DFT results

formula, space group, functional, result
Ge5STe4, R-3m, PBEsol, shear modulus (Hill average) 45.82 GPa; Young's modulus (Hill average) 109.1 GPa; elastic constant C11 116.1 GPa; elastic constant C12 23.57 GPa; elastic constant C13 38.35 GPa; elastic constant C33 95.46 GPa
GaInY2N4, Amm2, PET-MAD-S 1.6 (machine-learned potential), volume 15.8 Å³/atom